tetragonal Cu$_3$Ti$_2$Ca (P4/mmm); DFT-PBEsol; transverse wave speed c$_T$ in a polycrystalline solid: 2.421 km s⁻¹; Debye temperature derived from elastic moduli: 321.1 K
Hf3ZrO8 (P1); DFT-PBEsol; transverse wave speed c$_T$ in a polycrystalline solid: 3.284 km s⁻¹; Debye temperature derived from elastic moduli: 483.1 K
triclinic Sc$_2$AsPSe$_6$Te$_2$ (P1); DFT-PBEsol; transverse wave speed c$_T$ in a polycrystalline solid: 1.703 km s⁻¹; Debye temperature derived from elastic moduli: 186.7 K
BeCdHg2Te4 (I-4); PET-OMat-S (machine-learned potential); transverse wave speed c$_T$ in a polycrystalline solid: 1.613 km s⁻¹; Debye temperature derived from elastic moduli: 168.2 K
orthorhombic CaGeF$_4$ (Amm2); DFT-r2SCAN; transverse wave speed c$_T$ in a polycrystalline solid: 2.744 km s⁻¹; Debye temperature derived from elastic moduli: 378.6 K
orthorhombic Al$_3$TiRu$_2$ (Amm2); PET-OMat-S (machine-learned potential); transverse wave speed c$_T$ in a polycrystalline solid: 3.452 km s⁻¹; Debye temperature derived from elastic moduli: 469.9 K
monoclinic Ge$_2$O$_3$ (P2$_1$/c); DFT-PBEsol; transverse wave speed c$_T$ in a polycrystalline solid: 3.539 km s⁻¹; Debye temperature derived from elastic moduli: 528.0 K
trigonal AlGaBP$_3$ (P3m1); DFT (LDA); transverse wave speed c$_T$ in a polycrystalline solid: 4.330 km s⁻¹; Debye temperature derived from elastic moduli: 555.8 K
orthorhombic CrVNb$_4$ (Amm2); PET-OMat-S (machine-learned potential); transverse wave speed c$_T$ in a polycrystalline solid: 1.632 km s⁻¹; Debye temperature derived from elastic moduli: 217.4 K
orthorhombic FeSeS (Pmn2$_1$); SOGGA; transverse wave speed c$_T$ in a polycrystalline solid: 4.306 km s⁻¹; Debye temperature derived from elastic moduli: 584.1 K
monoclinic BiAg$_5$Ba$_2$Se$_5$S (Cm); PET-MAD-S 1.6+D3(BJ) (machine-learned potential); transverse wave speed c$_T$ in a polycrystalline solid: 1.684 km s⁻¹; Debye temperature derived from elastic moduli: 191.6 K
monoclinic PdRb$_2$AsP (P2$_1$/m); DFT-PBEsol; transverse wave speed c$_T$ in a polycrystalline solid: 1.630 km s⁻¹; Debye temperature derived from elastic moduli: 176.1 K
BaSrPdPtH8 (Cm); MACE-MPA-0 (machine-learned potential); transverse wave speed c$_T$ in a polycrystalline solid: 1.746 km s⁻¹; Debye temperature derived from elastic moduli: 241.9 K
monoclinic LaSr$_2$AgSe$_4$ (P2/m); HISS; transverse wave speed c$_T$ in a polycrystalline solid: 2.125 km s⁻¹; Debye temperature derived from elastic moduli: 230.4 K
CaMgK2I6 (Pm); rVV10; transverse wave speed c$_T$ in a polycrystalline solid: 1.227 km s⁻¹; Debye temperature derived from elastic moduli: 120.8 K
La2Mn4Al3GaC2 (I4mm); MACE-MPA-0 (machine-learned potential); transverse wave speed c$_T$ in a polycrystalline solid: 3.466 km s⁻¹; Debye temperature derived from elastic moduli: 459.9 K
rhombohedral Au$_3$La$_3$SbAs$_2$H$_3$ (R3); PET-MAD-S 1.6 (machine-learned potential); transverse wave speed c$_T$ in a polycrystalline solid: 1.843 km s⁻¹; Debye temperature derived from elastic moduli: 228.2 K
orthorhombic SnPbMg$_2$Te$_4$ (Pmm2); DFT-PBEsol; transverse wave speed c$_T$ in a polycrystalline solid: 2.034 km s⁻¹; Debye temperature derived from elastic moduli: 218.7 K
Cu2In2STeSe2 (C2); PET-MAD-S 1.6 (machine-learned potential); transverse wave speed c$_T$ in a polycrystalline solid: 1.929 km s⁻¹; Debye temperature derived from elastic moduli: 220.6 K
Sc4GaN5 (Immm); DFT-r2SCAN; transverse wave speed c$_T$ in a polycrystalline solid: 5.536 km s⁻¹; Debye temperature derived from elastic moduli: 817.4 K
Cs5RbAu4I2 (C2/m); DFT-PBEsol; transverse wave speed c$_T$ in a polycrystalline solid: 0.925 km s⁻¹; Debye temperature derived from elastic moduli: 84.83 K
monoclinic Ga$_3$Y$_4$Si (Cm); PET-OMat-S (machine-learned potential); transverse wave speed c$_T$ in a polycrystalline solid: 2.974 km s⁻¹; Debye temperature derived from elastic moduli: 342.4 K
tetragonal Al$_3$IrCo$_2$ (P4/mmm); DFT-HSE06; transverse wave speed c$_T$ in a polycrystalline solid: 3.662 km s⁻¹; Debye temperature derived from elastic moduli: 526.0 K
rhombohedral ordered Ga$_{0.375}$Al$_{0.625}$Sb (R3m); DFT-PBEsol; transverse wave speed c$_T$ in a polycrystalline solid: 2.511 km s⁻¹; Debye temperature derived from elastic moduli: 270.8 K